First-principles data

## orthorhombic Zn$_3$Ce (Cmcm, no. 63)
r²SCAN results
smallest zinc–zinc separation d$_{min}$: 2.49 Å
distance between the nearest cerium and zinc atoms: 3.06 Å

## hexagonal La$_5$Na$_3$Cl$_{18}$ (P-6, no. 174)
r2SCAN+rVV10 results
distance between the nearest sodium and chlorine atoms: 2.71 Å
distance between the nearest lanthanum and chlorine atoms: 2.90 Å

## cubic IrVTi$_2$ (Fm-3m, no. 225)
r²SCAN results
distance between the nearest titanium and iridium atoms: 2.69 Å
distance between the nearest titanium and vanadium atoms: 2.69 Å

## orthorhombic CuYBaTe$_2$S (Cmcm, no. 63)
r2SCAN+rVV10 results
distance between the nearest copper and sulfur atoms: 2.44 Å
distance between the nearest copper and tellurium atoms: 2.63 Å
distance between the nearest yttrium and sulfur atoms: 2.78 Å
distance between the nearest barium and sulfur atoms: 3.22 Å

## cubic Mn$_5$ZnS$_8$ (F-43m, no. 216)
r²SCAN results
distance between the nearest zinc and sulfur atoms: 2.34 Å
distance between the nearest manganese and sulfur atoms: 2.35 Å

## monoclinic ScYCa (C2/m, no. 12)
r²SCAN results
smallest scandium–scandium separation d$_{min}$: 3.11 Å
distance between the nearest yttrium and scandium atoms: 3.40 Å
distance between the nearest calcium and scandium atoms: 3.46 Å

## tetragonal BaK$_8$Te$_6$ (I-42m, no. 121)
r2SCAN+rVV10 results
smallest tellurium–tellurium separation d$_{min}$: 3.07 Å
distance between the nearest barium and tellurium atoms: 3.36 Å
distance between the nearest potassium and tellurium atoms: 3.57 Å

## Mn3Ni20P6 (Fm-3m)
r²SCAN results
distance between the nearest nickel and phosphorus atoms: 2.15 Å
distance between the nearest manganese and nickel atoms: 2.52 Å